Calculated properties

AsGa$_{2}$In$_{2}$N$_{3}$ (Pm), uniaxial [100] strain of -0.75% by PBE => mean atomic volume 16.4 Å³ per atom